First-principles data

## RbTlTe (space group Pnma, orthorhombic), neutral native Tl interstitial (Tl_{i}), 24-atom cell
PBEsol results
largest shift of a host atom: 0.495 Å

## CdHg4S5 (space group I-4m2, tetragonal), neutral native Hg interstitial (Hg_{i}), 30-atom cell
PBEsol results
largest shift of a host atom: 1.154 Å

## molybdenum diarsenide (MoAs2) (space group I4/mmm, tetragonal), neutral H at an interstitial site (H_{i}), 27-atom cell
PBE+D3(BJ) results
largest shift of a host atom: 0.063 Å

## AuCdSb (space group F-43m, cubic), neutral native Cd interstitial (Cd_{i}), 24-atom cell
PBEsol results
largest shift of a host atom: 0.117 Å

## Co4GeSi3 (space group R3, rhombohedral), neutral H at an interstitial site (H_{i}), 32-atom cell
PBEsol results
largest shift of a host atom: 0.079 Å

## Cs6CdZnBr10 (space group I-42m, tetragonal), neutral native Cs interstitial (Cs_{i}), 36-atom cell
PBE results
largest shift of a host atom: 1.737 Å

## Zn2HgSeTe2 (space group P3m1), neutral Cu interstitial, 24-atom cell
PBEsol results
largest shift of a host atom: 0.125 Å

## Pd3Ru (space group P63/mmc, hexagonal), neutral B at an interstitial site (B_{i}), 24-atom cell
PBEsol results
largest shift of a host atom: 0.135 Å

## La3CuGeSe7 (space group P63, hexagonal), neutral native Cu interstitial (Cu_{i}), 24-atom cell
PBE results
largest shift of a host atom: 0.333 Å

## WMoTe4 (space group Pmma, orthorhombic), neutral native Te interstitial (Te_{i}), 24-atom cell
rev-vdW-DF2 results
largest shift of a host atom: 0.414 Å

## B1 yttrium monoarsenide, neutral H at an interstitial site (H_{i}), 32-atom cell
PBEsol results
largest shift of a host atom: 0.092 Å

## Mg2Zn3O5 (space group Imm2, orthorhombic), neutral native O interstitial (O_{i}), 30-atom cell
PBEsol results
largest shift of a host atom: 0.736 Å

## Ga8Se5S3 (space group P3m1, trigonal), neutral native Ga interstitial (Ga_{i}), 48-atom cell
r2SCAN+D3(BJ) results
largest shift of a host atom: 0.290 Å

## SiC (space group P3m1), neutral H interstitial, 40-atom cell
r²SCAN results
largest shift of a host atom: 0.137 Å

## NbMoS4 (space group P-6m2, hexagonal), neutral O at an interstitial site (O_{i}), 24-atom cell
PBE+D3(BJ) results
largest shift of a host atom: 1.119 Å

## AlCu (space group R-3m), neutral C interstitial, 32-atom cell
PBE results
largest shift of a host atom: 0.127 Å

## MoSSe (space group P3m1, trigonal), neutral native Mo interstitial (Mo_{i}), 36-atom cell
PBE+D3(BJ) results
largest shift of a host atom: 1.504 Å

## CuGaW2O8 (space group P2, monoclinic), neutral native O interstitial (O_{i}), 24-atom cell
PBE results
largest shift of a host atom: 0.693 Å

## MgHfTa2O8 (space group P2, monoclinic), neutral Li at an interstitial site (Li_{i}), 24-atom cell
PBE results
largest shift of a host atom: 0.161 Å

## Ga2AsBi (space group C222, orthorhombic), neutral native Ga interstitial (Ga_{i}), under -1.5% of biaxial strain in the (110) plane (on the ordered crystal's own axes), 32-atom cell
PBE results
largest shift of a host atom: 0.165 Å

## MoSeTe (space group P-6m2), neutral Cu interstitial, 24-atom cell
rVV10 results
largest shift of a host atom: 0.224 Å

## LiGe2N3 (space group Cmc21, orthorhombic), neutral native Li interstitial (Li_{i}), 36-atom cell
r²SCAN results
largest shift of a host atom: 0.791 Å

## ScInAlAs3 (space group P3m1, trigonal), neutral native In interstitial (In_{i}), 24-atom cell
PBEsol results
largest shift of a host atom: 2.196 Å

## Mo2SiGe3 (space group Pmc21), neutral Ge interstitial, 24-atom cell
PBEsol results
largest shift of a host atom: 2.048 Å

## Mg2CdZn3O6 (space group P3m1, trigonal), neutral native Mg interstitial (Mg_{i}), 36-atom cell
PBE results
largest shift of a host atom: 2.389 Å

## Zn2SeTe (space group Cm), neutral O interstitial, under -1.5% of biaxial strain in the (11-20) plane, 32-atom cell
PBEsol results
largest shift of a host atom: 0.538 Å

## Y2GeSiO7 (space group Cm), neutral O vacancy (site 4 of 5), 33-atom cell
PBEsol results
largest shift of a host atom: 0.286 Å

## Cd4Te3Se (space group P-43m), neutral Cd interstitial, 32-atom cell
PBEsol results
largest shift of a host atom: 0.144 Å

## ZrTiN2 (space group R-3m, rhombohedral), neutral B at an interstitial site (B_{i}), 28-atom cell
PBEsol results
largest shift of a host atom: 0.506 Å

## Si3Ge5 (space group P-43m, cubic), neutral native Si interstitial (Si_{i}), 32-atom cell
r²SCAN results
largest shift of a host atom: 0.094 Å

## calcite (calcium carbonate), neutral Li at an interstitial site (Li_{i}), 40-atom cell
PBEsol results
largest shift of a host atom: 0.337 Å

## aluminium sulphide (Al2S3) (space group R-3c, rhombohedral), neutral F at an interstitial site (F_{i}), 30-atom cell
PBEsol results
largest shift of a host atom: 0.603 Å